Simulation summary

Calculations on Au substituting for Co in Nb2Fe3Co in R-3m (1 in 4) with OFR2 (remark: doubtful: it includes the strain energy of another functional's geometry) yield a substitution energy of 0.8 eV.
Calculations on a bromine dopant on a selenium site (BrSe) (site 3 of 3) in Ga$_4$Se$_3$S in Pmc2$_1$, No. 26 (on 1 of 12 sublattice sites) with rVV10 yield a substitution energy of 0.6 eV.
With MACE-MPA-0 (machine-learned potential), we obtain for Br substituting for S (site 3 of 3) in La3TiAlS7 in P63 (1 in 14) (remark: doubtful: it relaxed to a cell whose proportions differ from the given one's by over 8%) a substitution energy of 0.5 eV.
With PBEsol, we obtain for an indium dopant on a strontium site (InSr) in Sr$_2$Cu$_3$O$_5$ in Cmmm, No. 65 (on 1 of 8 sublattice sites) a substitution energy of 3.5 eV.